Simulation summary

formula, space group, system, functional, remark, result
HfO₂ (polar orthorhombic Pca2₁) doped with La on 6.25% of the cation sublattice and charge-balanced by vacancies on 1.56% of O sites, -, "(001) film at -2% biaxial strain, one quasi-random Hf30La2O63 cell, uniform polarization reversal with the polar and spacer layers swapping roles", DFT (LDA), not checked against measurements, "activation barrier for ferroelectric switching 68.5 meV per formula unit; relative energy of the reversed state (initial state = 0, dopants not redistributed) 41.7 meV per formula unit; switched charge density along c divided by two (Ps) 56.4 μC/cm2"
bare W(110), -, "band of the C-O stretch of O bonded to C and W (one mode per cell) at the reacting site after the step Mo(CO)6 → Mo(CO)5* + CO*, 1.1 nm² cell", r²SCAN+rVV10, not checked against measurements; the product may have lower forms, "integrated IR absorption intensity per cell, polarised along the surface normal 5.0 km/mol"
clean RuAl(110), -, "surface Al atom (bonded to 6 Ru and 4 Al, and to 2 C of the adsorbate; 0.2 Å below the adsorbate-free surface's top heavy atom) beside intact adsorbed (benzene)(1,3-cyclohexadiene)ruthenium, coverage 1.00 per nm²", RPBE ΔSCF on r²SCAN+rVV10 geometries, "its lab check passed, but had no case like this; partly dissociated, with a bond stretched by over 18%; at best metastable, as a reacted form is lower", ΔEB(Al 2p3/2) relative to the substrate line 0.40 eV
α-GaN, -, "pair made of a nitrogen self-interstitial and boron replacing gallium (Nᵢ–B_Ga), charge 0, Cs symmetry, local vibrational mode: the 4th highest of 10", DFT-r2SCAN, may lie within the host's longitudinal optical band, harmonic vibrational wavenumber 786 cm-1; harmonic wavenumber ν̃ after ¹¹B → ¹⁰B isotope substitution of the defect boron atom 795 cm-1; harmonic wavenumber after ¹⁴N → ¹⁵N isotope substitution at an N site 1.66 Å from the defect B atom 773 cm-1
monoclinic HfO₂, #14, "pair made of zirconium replacing hafnium and fluorine replacing oxygen (Zr_Hf–F_O), in its lowest form at each charge", DD-r²SCAN, the supercell may bias an open shell's anisotropy; not checked against measurements, "minimum principal component of the elastic dipole tensor for q = 0 (positive = expansive) -0.6 eV; intermediate principal elastic dipole component, charge 0 (sign convention: positive = expansive) 4.0 eV; largest principal value of the elastic dipole tensor in charge state 0 (positive for lattice expansion) 8.8 eV"
monoclinic (P21/c) Hf0.25Zr0.75O2 with Ba on 3.12% of the cation sites and compensating vacancies on 1.56% of the O sites, -, "stress-free, one quasi-random Zr24Hf7BaO63 cell", DFT-r2SCAN, not checked against measurements, minimum pseudocubic lattice parameter 5.143 Å; middle pseudocubic lattice parameter 5.247 Å; long-axis lattice parameter of the pseudocubic cell 5.324 Å
amorphous Ga-Zn oxide (Ga:Zn = 1:2), -, "O atom (bonded to 1 Ga and 2 Zn; 2.67 Å from the defect) at an O vacancy (charge +2; the missing O was bonded to 1 Ga and 2 Zn; nearest metals Zn at 2.3 Å, Zn at 2.6 Å, Ga at 2.9 Å, Zn at 3.1 Å and Zn at 3.1 Å)", DFT-r2SCAN, such values missed their lab check; a learned potential made the glass, NQCC C_Q for ¹⁷O -4.49 MHz; asymmetry parameter η of the electric field gradient tensor 0.66
conversion of surface-bound BH₃ to surface-bound BH₂ and one H adatom on Mo(110) with acac preadsorbed at an areal density of 2.3 nm⁻², -, "1.75 nm² cell, acac: acetylacetonate", r²SCAN+rVV10//rev-vdW-DF2, "not checked against measurements; the layer rearranges into a higher form than its reference, and a lower one may exist; the layer has a lower arrangement that the search missed", ΔE of reaction with adsorbates at infinite separation -0.21 eV
ZrSiO₄, #141, cerium replacing silicon (Ce_Si), DD-RSH-CAM, less sure for a partly filled d or f shell; a charge may not be stable; not checked against measurements, E(+1/0) - E_VBM 2.22 eV; E_CBM - E(+1/0) 5.78 eV; E(0/−1) - E_VBM 5.52 eV; E_CBM - E(0/−1) 2.48 eV
W₂C, #162, palladium replacing tungsten (Pd_W), RPBE on r²SCAN geometries, not checked against measurements, solution energy of Pd relative to bulk Pd and bulk W 1.10 eV
reaction TaH(NH3)Cp2* → Ta(NH3)Cp2* + H* on N-terminated ε-TaN(10-11), -, -, harmonic transition-state theory on RPBE//rev-vdW-DF2, "an adsorbate's ring lies on the surface, and has nearly left its metal; the barrier may be far too high, as the path may not begin at the reactant's lowest pose", base-10 logarithm of the forward reaction rate constant in s⁻¹ at 200 °C 5.3; base-10 logarithm of the forward reaction rate constant in s⁻¹ at 300 °C 6.5; base-10 logarithm of the forward reaction rate constant in s⁻¹ at 400 °C 7.4
Mo(PF₃)₅* dissociation to Mo(PF₃)₄* + PF₃* on β-Mo₂N(001) (Mo/N termination), -, -, RPBE//rev-vdW-DF2, this method puts whole depositions too far uphill, ΔE of reaction with adsorbates at infinite separation -1.31 eV
"In-Ga-Zn oxide (amorphous, 1:3:6 metal atomic ratio)", -, "O atom (bonded to 1 In and 2 Zn; 2.74 Å from the defect) at an O vacancy (charge +2; the missing O was bonded to 4 Zn; nearest metals Zn at 2.1 Å, Zn at 2.6 Å, Zn at 2.8 Å, Zn at 2.9 Å and Ga at 3.5 Å)", DFT-r2SCAN, such values missed their lab check; a learned potential made the glass, NQCC C_Q for ¹⁷O 4.35 MHz; asymmetry parameter η of the electric field gradient tensor 0.35
"initially bare Cu(111), then modified (added S: 4.6 per nm²)", -, "recoil ejection of S from the surface, kick along the outward normal to the S atom, which has 3 S-Cu bonds to the surface and is outermost, 0.66 nm² cell at 0 K", r²SCAN molecular dynamics, "this method missed its lab check on differences between elements' cohesive energies; may be off, as the trajectory didn't conserve energy well; from the kinematics of one elastic head-on hit from behind, so not a sputtering threshold", He ion energy required to give the threshold recoil in a head-on elastic collision 12.2 eV; Ne ion energy required to give the threshold recoil in a head-on elastic collision 5.07 eV; Ar ion energy required to give the threshold recoil in a head-on elastic collision 4.87 eV; Kr ion energy required to give the threshold recoil in a head-on elastic collision 6.01 eV; Xe ion energy required to give the threshold recoil in a head-on elastic collision 7.62 eV; electron energy at which the maximum energy transfer T_max equals the threshold recoil energy 66.0 keV
gaseous Sb(vinyl)Cl2, -, name: dichloro(vinyl)antimony, binary-encounter-Bethe (BEB) theory on G0W0 levels//ωB97X-D3(BJ), not checked against measurements, "electron-impact ionization rate constant (Maxwellian EEDF, Te = 2 eV) 4.3e-16 m³/s; electron-impact ionization rate constant (Maxwellian EEDF, Te = 3 eV) 3.7e-15 m³/s; electron-impact ionization rate constant (Maxwellian EEDF, Te = 5 eV) 2.5e-14 m³/s; electron-impact ionization rate constant (Maxwellian EEDF, Te = 10 eV) 1.2e-13 m³/s"
O vacancy in the near-interface region of amorphous HfO₂ on a single WS₂ layer, -, "1.6 Å into the amorphous HfO2 from interface 2, at a site bonded to 3 Hf", r²SCAN+rVV10, one site in one model; shallow levels aren't counted; the defect moves or rebonds away from this site; a lower structure may be missing, q (stable for all EF in the 1L-WS₂ gap) 2 e
α-quartz GeO2, P3121, "Hf on Ge's site, net spin 1 μB at charge +1 and 0 μB at charge 0", DFT-HSE06, such values missed their lab check, "effective harmonic phonon energy of the q = +1 potential energy curve in the +1/0 configuration coordinate diagram 25 meV; E(q = 0, Req of q = +1) − E(q = 0, Req of q = 0) 1.34 eV; S (q = 0, from the q = +1 geometry) 33; effective harmonic phonon energy of the q = 0 potential energy curve in the +1/0 configuration coordinate diagram 35 meV; emission bandwidth at 0 K for electron capture by a center of charge +1 0.58 eV"
amorphous SiO₂ (1.4 free OH nm⁻²), -, "one impact of a neutral 25 eV Kr atom, incident along the normal, on a line that passes 0.34 Å from O 0.6 Å below the top and 1.46 Å from Si 1.2 Å below the top, slab at 0 K, at the moment of the greatest force on the projectile", RPBE on r²SCAN geometries, "not checked against measurements; one trajectory, not a mean; a learned potential made the glass", potential energy referenced to the undisturbed surface and a distant projectile 6.48 eV
MgAl₂O₄, #227, "spinel structure, in shear on (111) along [1-10], other stresses relaxed", DFT-r2SCAN, on a k-mesh that may miss the band edges; past the first instability in r2SCAN, computed band gap at 28% shear strain 5.71 eV; computed band gap at 31.5% shear strain 5.59 eV; computed band gap at 35% shear strain 5.44 eV; computed band gap at 38.5% shear strain 5.28 eV; computed band gap at 42% shear strain 5.11 eV; computed band gap at 43.8% shear strain 5.02 eV
one Ir adatom at the triangular-microfaceted B step of the Re(0001) surface, -, -, DFT-PBEsol, the same calculation in r2SCAN+rVV10 missed its lab check on metal adatoms, "adsorption energy of the adatom attached to the step from the lower terrace, free-atom reference (negative = bound) -8.366 eV"
the reaction Rh(CH2CHCH2)3* → Rh(CH2CHCH2)2(CH2CHCH)* + H* on Rh(100), -, -, rev-vdW-DF2, it probably has a faster way to split, "r(C···H) of the scissile bond in the transition structure 1.59 Å; rigid-slab imaginary frequency at the first-order saddle point, given as a positive number 775 cm-1; net Bader charge of the adsorbate at the transition state -0.37 e; change in forward activation energy on including zero-point energy -0.12 eV"
"(2×2)-O/Ru(0001) (0.25 ML, hcp hollow)", -, "surface Ru atom (bonded to O and 9 Ru, and to Ru of the adsorbate; 1.1 Å below the adsorbate-free surface's top heavy atom; one of 2 alike) beside intact adsorbed (benzene)(1,3-cyclohexadiene)ruthenium, coverage 0.99 per nm²", RPBE ΔSCF on r²SCAN+rVV10 geometries, "its lab check passed, but had no case like this; partly dissociated, with a bond stretched by over 18%; at best metastable, as a reacted form is lower", "binding energy of the Ru 3d5/2 photoemission line (zero at the Fermi level, calibrated using one measured line) 280.05 eV; ΔEB(Ru 3d5/2) relative to the substrate line 0.06 eV"
the gas-phase ligand exchange RhCl3 + Si(CH3)3(N(CH3)2) → Rh(N(CH3)2)Cl2 + SiCl(CH3)3, -, -, ωB97X-D3(BJ), -, "Si–N bond length (reacting bond, second reactant) 1.74 Å; Si–N Mayer bond order in the second reactant (reacting bond) 1.07; q(Si) (Hirshfeld, second reactant) 0.41 e"
cubic In₂O₃, -, "technetium replacing indium (Tc_In), on the In site with 6 O neighbours at a mean 2.19 Å, net spin 2 μB at charge +2 and 3 μB at charge +1, in a metastable form at charge +1", HSE06 + one-dimensional multiphonon theory, "the host also self-traps holes; the repulsion is overstated; such values missed their lab check badly, and real capture can be far faster", "direct NMP hole capture cross section, 300 K, charge state +1 9.7e-22 cm²; direct NMP hole capture cross section, 150 K, charge state +1 1.2e-23 cm²; direct NMP hole capture cross section, 450 K, charge state +1 9.2e-21 cm²; direct multiphonon rate coefficient for hole capture at T = 300 K into the defect with initial charge q = +1 5.1e-15 cm³/s; activation energy of the hole capture cross section near 300 K for charge state +1 0.15 eV"
Si3≡Si• dangling bond near the HfO₂/Si(001) interface, -, "0.7 Å into the Si from interface 2, the lower (001) face of Si against HfO2, total charge 0, reaction: among the atoms of Si-H + HCl, a step that breaks Si-H, O-H and Hf-Cl and forms Si-Cl, Hf-Cl, Hf-H and H-H", HISS, one path at one site in one model; not checked against measurements, energy of reaction (final minus initial state) -0.14 eV
reaction Ti(CH3)Cl3* → TiCl3* + CH3* on Si-terminated C54-TiSi2(111) precovered with 8.8 CH3 per nm², -, 1.36 nm² cell, harmonic transition-state theory on optB88-vdW//rev-vdW-DF2, "the same calculation in rev-vdW-DF2 missed its lab check on clean surfaces' barriers; the surface itself rearranges; the layer rearranges into a higher form than its reference, and a lower one may exist; may include a further rebuilding of the surface; only an estimate, as no saddle converged; may be too fast, as any rise to the separated fragments isn't counted", "log10(sr) at 300 °C, with sr the reactive sticking coefficient without blocking by the layer -21.9"
nitrogen transfer from CH₃N* to the Sc/Si-terminated ScSi(010) surface (c < a < b axis convention) to give CH₃* and N*, -, -, RPBE//rev-vdW-DF2, -, activation barrier relative to the adsorbed reactant 1.49 eV
near-interface Ge dangling-bond defect backed by one Ge and two Si at SiO₂ on relaxed Si₀.₂₅Ge₀.₇₅(001), -, "1.4 Å into the Si0.25Ge0.75 from interface 1, total charge 0, reaction: Ge• + HCl → Ge-Cl + H", r²SCAN+rVV10, "one path at one site in one model; the released atom ends up bonded, not free; not checked against measurements", "initial-state energy relative to the isolated neutral dangling bond and gas-phase HCl 0.27 eV; transition-state energy, ETS, with the bare neutral dangling bond and HCl in the gas phase as the energy zero 1.17 eV; final-state energy relative to the isolated neutral dangling bond and gas-phase HCl 0.10 eV"
rutile SnO₂, #136, "silver replacing tin (Ag_Sn), net spin 1 μB at charge 0 and 2 μB at charge -1", DFT-HSE06, -, E(0/−1) - E_VBM 1.42 eV; E_CBM - E(0/−1) 1.44 eV
"aqueous conversion of [Sn(C2H8N2)(OH)]⁺ (distorted trigonal pyramidal, singlet, ligand bound by 2 amine N) to [Sn(C2H8N2)(OH)(H2O)]⁺ (seesaw, singlet, ligand bound by 2 amine N)", -, "balanced by liquid water; ligand, in any protonation state: ethylenediamine", r²SCAN-D4/SMD//B3LYP-D4 with no outer waters, not checked against measurements, standard Gibbs energy change at 25 °C 5.0 kJ mol⁻¹
gaseous ZrCl3(acac), -, name: (acetylacetonato)trichlorozirconium, G0W0@ωB97X-D3(BJ)//ωB97X-D3(BJ), not checked against measurements, "ionization energy of occupied level 25, counted from the highest, degenerate levels grouped 23.7 eV; ionization energy of occupied level 26, counted from the highest, degenerate levels grouped 24.0 eV; ionization energy of occupied level 27, counted from the highest, degenerate levels grouped 24.8 eV; ionization energy of occupied level 28, counted from the highest, degenerate levels grouped 25.7 eV; ionization energy of occupied level 29, counted from the highest, degenerate levels grouped 32.5 eV; ionization energy of occupied level 30, counted from the highest, degenerate levels grouped 38.3 eV"
Nb₂O₅ (amorphous), -, "reaction Nb-O + HBr → Nb-Br + H-O of one molecule with one Nb-O bond, mean over 3 typical bonds", r²SCAN+rVV10, this method missed its lab check on reaction energies; a learned potential made the glass; the search is unsure in glasses with a metal; many such bonds gave no path; at some sites the attacked bond doesn't fully break, E(product) − E(empty glass) − E(free molecule) -0.06 eV